formula	space group	case	method	result	experiment
LiCa2AgBr6	R3	+4.5% uniaxial strain along [1-100]	HSE06 hybrid DFT	lowest optical phonon at the zone centre (negative if imaginary) 30.15 cm⁻¹	-
ScCdInO4	R3m	-	r2SCAN meta-GGA	formation energy -2.33 eV per atom	-
molybdic oxide	P4/ncc	-	r2SCAN+rVV10	formation energy -2.07 eV per atom	MoO3 (orthorhombic MoO3 type, Pnma): formation enthalpy -180.3 kcal/mol (298 K)
HfGaAl	Imma	-	WC	calculated band gap 0.00 eV	-